Simulation summary

* clean (110) surface of tungsten, reaction PhSH → SPh* + H* (by S-H scission; PhSH = benzenethiol), 1.13 nm² cell, gas at 10 Pa: transition-state theory on optB88-vdW//r2SCAN+rVV10 (remark: r2SCAN+rVV10 missed its lab check on sticking probabilities; an upper limit; no saddle was found) log10 of the reaction probability per impingement at T = 250 °C 0.0
* clean (110) surface of molybdenum, reaction MoOCl4 → MoOCl3* + Cl* at a full inhibitor layer of (dimethylamino)trimethylsilane (bound by SiMe3(NMe2) → SiC5H14N* + ½ H2; 2.0 per nm²), 1.54 nm² cell, gas at 10 Pa: transition-state theory on rev-vdW-DF2//r2SCAN+rVV10 (remark: not checked against measurements; an upper limit; the inhibitors move aside, over an unknown barrier; with estimated vibrations) log10 of the reaction probability per impingement at T = 400 °C 0.0
* clean TiN(100) surface, reaction Ru(dmbd)(CO)3 → Ru(dmbd)(CO)2* + CO* (Ru(dmbd)(CO)3 = tricarbonyl(2,3-dimethylbutadiene)ruthenium) at a full inhibitor layer of acetylacetone (enol) (bound by Hacac → C5H7O2* + ½ H2; 3.4 per nm²), 1.78 nm² cell, gas at 10 Pa: transition-state theory on optB88-vdW//r2SCAN+rVV10 (remark: not checked against measurements; from a constrained structure, not a true saddle; with estimated vibrations) log10 of the reaction probability per impingement at T = 250 °C -37.9